DFT-r2SCAN gives La2Pb5Sn3 (Cmmm) a volume of 30.3 Å³ per atom.